First-principles data

B3LYP-D4/C-PCM with 12 explicit outer waters predicts that [BF(OH)3]⁻ dissolved in water (tetrahedral, S = 0) has an average B–F bond length of 1.459 Å, a mean B–OH bond distance of 1.465 Å, a H-bond count with outer waters (solute as donor) of 3 and a number of H-bonds accepted from outer-shell waters of 6.